Crystal & Symmetry & System & Method & Remark & Result \\
\hline
Ti$_2$HfSe$_6$ & P-31m & P-31m ordering, 33% unlike pairs & v2-sregTM & - & DOS within ~0.4 eV of E$_F$ 0.283 states/eV per atom \\
HfAlNbN3 & P-3m1, trigonal & P-3m1 order with 0% unlike pairs & DFT (PBEsol) & - & DOS within ~0.4 eV of E$_F$ 0.262 states/eV per atom; energy difference ΔE with respect to the P3m1 ordered configuration -15.09 meV/atom \\
MoAu5 & P2/m & +1.6% biaxial strain in the (001) plane & hybrid DFT (HSE06) & - & DOS within ~0.4 eV of E$_F$ 0.323 states/eV per atom; highest spin magnetic moment among all atomic sites 2.711 μB \\
FePt5 & P4/mmm & spins parallel & TM & - & DOS within ~0.4 eV of E$_F$ 1.162 states/eV per atom; spin polarisation near the Fermi level -1.92 %; highest spin magnetic moment among all atomic sites 2.993 μB \\
GeNiSi & Pnma & - & DFT (PBEsol) & - & DOS within ~0.4 eV of E$_F$ 0.312 states/eV per atom \\
Ga$_2$Mo & P6$_2$22 & under biaxial strain of +1.5% in the (0001) plane & mBEEF & - & DOS within ~0.4 eV of E$_F$ 0.404 states/eV per atom \\
Ir$_2$MgO$_6$ & P-42$_1$m & - & N12 & - & DOS within ~0.4 eV of E$_F$ 0.591 states/eV per atom; energy difference ΔE with respect to the P42/mnm ordered configuration 72.65 meV/atom \\
tetragonal Mo$_5$Si$_3$ & - & -0.75% axial strain in the [110] direction & DFT (r2SCAN) & - & DOS within ~0.4 eV of E$_F$ 0.611 states/eV per atom; energy relative to the unstrained structure 1.016 meV/atom; uniaxial stress (+ tensile, − compressive) -2.925 GPa \\
Ni$_{15}$Mn & Pm-3m & - & DFT (PBEsol) & - & DOS within ~0.4 eV of E$_F$ 1.901 states/eV per atom; spin polarisation near the Fermi level -35.75 %; highest spin magnetic moment among all atomic sites 3.022 μB \\
Ti3ReSe8 & P-3m1 & - & rev-vdW-DF2 & - & DOS within ~0.4 eV of E$_F$ 0.579 states/eV per atom; spin polarisation near the Fermi level 14.26 %; highest spin magnetic moment among all atomic sites 0.655 μB \\
RhTiP & Pnma & same cell size and shape as ZrRhP & r²SCAN+SOC & - & DOS within ~0.4 eV of E$_F$ 0.437 states/eV per atom \\
AgPtB$_2$F$_8$ & P-3m1 & - & optB88-vdW & - & DOS within ~0.4 eV of E$_F$ 0.565 states/eV per atom \\
Co$_2$Ir & P-3m1 & +2.4% biaxial strain parallel to (0001), zero out-of-plane strain & r²SCAN+rVV10 & - & DOS within ~0.4 eV of E$_F$ 1.177 states/eV per atom; highest spin magnetic moment among all atomic sites 1.975 μB \\
Cr5NiSe8 & P2/m & on the lattice of Cr5NiS8 & DFT (PBEsol) & - & DOS within ~0.4 eV of E$_F$ 0.659 states/eV per atom; spin polarisation near the Fermi level 5.46 %; highest spin magnetic moment among all atomic sites 2.249 μB \\
Bi$_4$Ti & Ibam & - & rVV10 & - & DOS within ~0.4 eV of E$_F$ 0.745 states/eV per atom \\
Al$_6$RuCu$_5$ & Cmmm & - & DFT (PBEsol) & - & DOS within ~0.4 eV of E$_F$ 0.253 states/eV per atom; VRH shear modulus G 58.95 GPa; E$_{VRH}$ 155.9 GPa; polycrystalline Poisson's ratio ν (Hill average) 0.323; longitudinal wave speed c$_L$ in a polycrystal 6.015 km s⁻¹; transverse elastic wave velocity in the polycrystal 3.077 km s⁻¹ \\
MgYPd4SnPb & C2/m & at 20 GPa & DFT (LDA) & - & DOS within ~0.4 eV of E$_F$ 0.392 states/eV per atom \\
CrMo2O8 & P-3m1 & - & rev-vdW-DF2 & - & DOS within ~0.4 eV of E$_F$ 0.295 states/eV per atom; spin polarisation near the Fermi level 99.58 %; highest spin magnetic moment among all atomic sites 1.797 μB \\
NiCoTi$_2$Ge$_2$ & Pmc2$_1$ & - & DFT (r2SCAN) & - & DOS within ~0.4 eV of E$_F$ 0.678 states/eV per atom; VRH shear modulus G 89.24 GPa; E$_{VRH}$ 228.8 GPa; polycrystalline Poisson's ratio ν (Hill average) 0.282; longitudinal wave speed c$_L$ in a polycrystal 6.353 km s⁻¹; transverse elastic wave velocity in the polycrystal 3.501 km s⁻¹ \\
Al$_6$Ba$_5$ & P-6m2 & - & DFT (r2SCAN) & - & DOS within ~0.4 eV of E$_F$ 0.605 states/eV per atom; VRH shear modulus G 18.05 GPa; E$_{VRH}$ 44.77 GPa; C11 55.34 GPa; C12 7.73 GPa; C13 19.67 GPa \\
Ti$_2$ZnO$_4$ & Fd-3m & - & DFT (r2SCAN) & doubtful: the cells may be in different spin or electronic states, so their differences needn't come from the stated change & DOS within ~0.4 eV of E$_F$ 0.566 states/eV per atom \\
Pt$_2$La$_3$CaSi$_2$ & Pm & - & vdW-DF3-opt1 & - & DOS within ~0.4 eV of E$_F$ 0.760 states/eV per atom \\
VW3S7Te & P3m1 & - & r²SCAN+D3(BJ) & - & DOS within ~0.4 eV of E$_F$ 0.124 states/eV per atom; spin polarisation near the Fermi level -39.10 %; VRH shear modulus G 40.23 GPa; E$_{VRH}$ 97.77 GPa; C11 225.0 GPa; C12 50.38 GPa \\
ordered Hg$_{0.5}$Zn$_{1.5}$SnO$_3$ & P4mm & - & MS2 & - & DOS within ~0.4 eV of E$_F$ 0.192 states/eV per atom \\